DFT results

When W_2 on unpassivated Si(100) p(2×2) (buckled-dimer reconstruction) (non-reacted adsorption configuration) is calculated with rev-vdW-DF2 (remark: the same calculation in r2SCAN+rVV10 missed its lab check; may include a change of the surface itself; an atom lies within the surface; rests on an intact structure that is metastable against reacting with the surface), the energy of the heaped or upright form less the flat-lying form is 1.33 eV.
We ran r²SCAN+rVV10 on a 2-atom Mg cluster on monolayer WSe2 (unreacted with the surface) (remark: this method missed its lab check; the heaped form may be barely stable, or a saddle) and found that its energy of the heaped or upright form less the flat-lying form is 0.29 eV.
When nickel cluster containing 3 atoms on alpha-cristobalite SiO2(101), single silanol density 4.9 per nm² (non-reacted adsorption configuration) is calculated with DFT (PBEsol) (remark: the same calculation in r2SCAN+rVV10 missed its lab check; rests on an intact structure that is metastable against reacting with the surface; the flat form isn't level), the energy of the heaped or upright form less the flat-lying form is 0.06 eV.
When an adsorbed tungsten cluster of 5 atoms on single-layer MoTe2 (non-reacted adsorption configuration) is calculated with DFT (PBEsol) (remark: the same calculation in r2SCAN+rVV10 missed its lab check; the flat form isn't level), the energy of the heaped or upright form less the flat-lying form is -2.43 eV.
When a 4-atom Ta cluster on bare TiN(111), ending in Ti (unreacted with the surface) is calculated with r²SCAN+rVV10 (remark: this method missed its lab check; the slab's magnetism may be an artefact), the energy of the heaped or upright form less the flat-lying form is 1.78 eV.
We ran DFT (PBEsol) on Al_6/c-TaN(100) (clean surface, distorted cubic substrate) (non-reacted adsorption configuration) (remark: the same calculation in r2SCAN+rVV10 missed its lab check; a larger cell may hold a lower, longer shape; a soft, vacancy-free slab, unlike the real crystal) and found that its energy of the heaped or upright form less the flat-lying form is 0.00 eV.
We ran rev-vdW-DF2 on an adsorbed antimony cluster of 3 atoms on graphene (non-reacted adsorption configuration) (remark: the same calculation in r2SCAN+rVV10 missed its lab check) and found that its energy of the heaped or upright form less the flat-lying form is 0.13 eV.
When an adsorbed iron cluster of 6 atoms on single-layer MoS2 (non-reacted adsorption configuration) is calculated with rev-vdW-DF2 (remark: the same calculation in r2SCAN+rVV10 missed its lab check; its magnetic state differs between methods; the flat form isn't level), the energy of the heaped or upright form less the flat-lying form is -1.89 eV.